Simulation summary

Within rev-vdW-DF2, the band of the Hf-O stretch of O bonded to C and Hf (mixed with the O-C stretch of CH3 bonded to O; one mode per cell) at the reacting site after the step O-H* + O-Hf(OMe)3* → (O)2Hf(OMe)2* + MeOH (earlier: Hf(OMe)4 monomer binds at O-H and loses OMe as MeOH) on amorphous SiO<sub>2</sub> surface with 4.1 OH groups per nm² (1.5 nm² cell) (remark: not checked against measurements; one small patch, and a learned potential made the glass; the product may have lower forms) is found to have an infrared intensity (per cell, field normal to the surface) of 41 km/mol.